Simulation summary

| formula | system | method | remark | log10 of the rate constant in cm³ molecule⁻¹ s⁻¹ (100 °C, high-pressure limit) | log10 of the rate constant in cm³ molecule⁻¹ s⁻¹ (200 °C, high-pressure limit) | log10 of the rate constant in cm³ molecule⁻¹ s⁻¹ (300 °C, high-pressure limit) | log10 of the rate constant in cm³ molecule⁻¹ s⁻¹ (400 °C, high-pressure limit) |
|---|---|---|---|---|---|---|---|
| gas-phase reaction Si(CH3)3(N(CH3)2) + Si(OOH)(OSiH3)3 → Si(CH3)3(OOSi(OSiH3)3) + HN(CH3)2 | second reactant: a molecular model of a hydroperoxide; surface modeled: silica | transition-state theory with Eckart tunneling on r²SCAN-D4//ωB97X-D3(BJ) | not checked against measurements; part of the path wasn't followed, so the barrier may be higher; overstated, as the saddle lies below the reactants | -18.0 | -18.1 | -18.1 | -18.1 |
| gas-phase oxidative addition Pt(acac)2 + Si2H6 → Pt(SiH3)2(acac)2 | acac: acetylacetonate | transition-state theory with Eckart tunneling on PBE0-D3(BJ)//ωB97X-D3(BJ) | the same calculation in ωB97M-V missed its lab check on rates; may be far slower at low pressure | -28.6 | -25.6 | -23.5 | -22.1 |